First-principles data

[RPBE] single Cu atom adsorbed at the B step edge (triangular microfacet) of Os(0001): relative energy of the lower-edge step site (terrace = 0) = -0.370 eV
[PBEsol] a single Nb adatom at a close-packed step of Nb(110): relative energy of the lower-edge step site (terrace = 0) = -1.367 eV
[r²SCAN+rVV10] single Au atom adsorbed at the B step edge (triangular microfacet) of Ag(111): relative energy of the lower-edge step site (terrace = 0) = -0.632 eV
[r²SCAN+rVV10] single Sn atom adsorbed at the B step edge (triangular microfacet) of Hf(0001) (remark: the slab's magnetism may be an artefact): relative energy of the lower-edge step site (terrace = 0) = -0.798 eV
[RPBE] single Ta adatom at a close-packed step of fcc Co(100) (remark: the adatom is metastable, as it's lower once it enters or rearranges the surface): relative energy of the lower-edge step site (terrace = 0) = -0.489 eV
[PBEsol] single Bi atom adsorbed at the B step edge (triangular microfacet) of Au(111): relative energy of the lower-edge step site (terrace = 0) = -0.583 eV
[PBEsol] single Mg atom adsorbed at the B step edge (triangular microfacet) of Pd(111) (remark: the program warned about an electronic state): relative energy of the lower-edge step site (terrace = 0) = -0.709 eV
[PBEsol] single In atom adsorbed at the B step edge (triangular microfacet) of Ir(111): relative energy of the lower-edge step site (terrace = 0) = -0.866 eV
[PBEsol] single Zr atom adsorbed at the B step edge (triangular microfacet) of Al(111) (remark: a lower site may have been missed; the adatom is metastable, as it's lower once it enters or rearranges the surface): relative energy of the lower-edge step site (terrace = 0) = -1.153 eV